| Formula | Case | Functional | Remark | Result |
|---|---|---|---|---|
| H-saturated Si(100)-(2×1) dimer surface, one H per dimer atom | reaction Si-H* + ZrCl4 → Si-ZrCl3* + HCl (ligand exchange on a hydrogen-ended surface), lateral cell area of 1.18 nm² | transition-state theory on HSE06-D3(BJ)//r²SCAN+rVV10 | not checked against measurements; the products lie above the transition state | log10(k/s⁻¹) from the adsorbed state at 300 °C -0.3; log10(k/s⁻¹) from the adsorbed state at 400 °C 1.8 |
| hydroxylated α-cristobalite SiO2(101) (4.9 OH/nm², single silanols) | etch step (*O)3SnF + HF(g) → (*O)2SnF2···*OH (HF adding across the Sn-O back bond; Sn in place of the reacting Si atom), 1.63 nm² slab model | transition-state theory on r²SCAN+rVV10 | this method missed its lab check on barriers; a lower adsorbed state, with the proton already passed, may exist | log10(k/s⁻¹) for barrier crossing from the adsorbed state at 25 °C 8.3; log10(k/s⁻¹) for barrier crossing from the adsorbed state at 250 °C 10.3; log10(k/s⁻¹) for barrier crossing from the adsorbed state at 600 °C 11.4 |
| otherwise clean Si(001)-(2×1) with all first-layer atoms being Ge | reaction SiH3* → SiH2* + H* (decomposition of an adsorbed fragment; the group's H moves to a surface Ge atom that is three or more bonds from its site, and its Si atom bonds to a surface Ge atom that is two bonds from its site) at the two atoms of one dimer (Ge-SiH3 and Ge-H), lateral cell area of 2.36 nm² | transition-state theory on HSE06-D3(BJ)//r²SCAN+rVV10 | r2SCAN+rVV10 missed its lab check on barriers; a state with two lone dangling bonds may have a lower, spin-polarized form | log10(k/s⁻¹) at 400 °C 1.2; log10(k/s⁻¹) at 600 °C 3.6; log10(k/s⁻¹) at 800 °C 5.2; log10(k/s⁻¹) at 1000 °C 6.2 |